{"formula": "ordered HgTe0.75S0.25", "sg": "P-43m, cubic", "xc": "M06-SX", "remark": "doubtful: it includes the strain energy of another functional's geometry", "energy of mixing from HgTe and HgS in the F-43m structure [meV/atom]": 22.58}